compound & system & functional & remark & result \\
\hline
a shorted capacitor of polar (Pca21) Hf0.5Zr0.5O2 (001) between NiO2-ended LaNiO3(001) electrodes & 8 cation planes thick, ordered alloy, cubic perovskite LaNiO3 strained to fit the film, abrupt single-domain model, polarization counted from cubic fluorite, at the interface that the polarization points away from & r²SCAN+rVV10 & not checked against measurements; the electrode is strained by up to 6.2%; an electrode reconstructed & surface density of contacts between the film's Zr and the electrode's O 3.8 per nm²; minimum distance between Zr in the film and O in the electrode 2.31 Å; mean contact distance between the film's zirconium and the electrode's oxygen atoms 2.31 Å; surface density of contacts between the film's Zr and the electrode's Ni 7.6 per nm²; minimum distance between Zr in the film and Ni in the electrode 3.14 Å; mean contact distance between the film's zirconium and the electrode's nickel atoms 3.36 Å \\
orthorhombic (Pca2_1) Hf$_{0.5}$Zr$_{0.5}$O$_2$(001) ferroelectric capacitor with O-terminated RuO$_2$(100) electrodes at zero bias & 4 cation planes thick, ordered alloy, rutile RuO2 strained to fit the film, abrupt single-domain model, polarization counted from cubic fluorite, polarity named as it started, at the interface that the polarization points away from & r²SCAN+rVV10 & not checked against measurements; the film distorted out of its phase; the film reconstructed here & surface density of contacts between the film's Zr and the electrode's O 5.0 per nm²; minimum distance between Zr in the film and O in the electrode 2.11 Å; mean contact distance between the film's zirconium and the electrode's oxygen atoms 2.28 Å; surface density of contacts between the film's Zr and the electrode's Ru 8.8 per nm²; minimum distance between Zr in the film and Ru in the electrode 2.90 Å; mean contact distance between the film's zirconium and the electrode's ruthenium atoms 3.41 Å \\
P4mm PbTiO$_3$(001) slab between two SrO-terminated SrRuO$_3$(001) electrodes held at the same potential & 17 cation planes thick, ending in TiO2, cubic perovskite SrRuO3 strained to fit the film, abrupt single-domain model, with Zr in place of all the outermost cations at its top interface, polarized away from the top interface, at the interface that the polarization points away from & r²SCAN+rVV10 & not checked against measurements & surface density of contacts between the film's Zr and the electrode's O 6.6 per nm²; minimum distance between Zr in the film and O in the electrode 2.49 Å; mean contact distance between the film's zirconium and the electrode's oxygen atoms 2.49 Å; surface density of contacts between the film's O and the electrode's Sr 26.6 per nm²; minimum distance between O in the film and Sr in the electrode 2.59 Å; mean contact distance between the film's oxygen and the electrode's strontium atoms 2.59 Å \\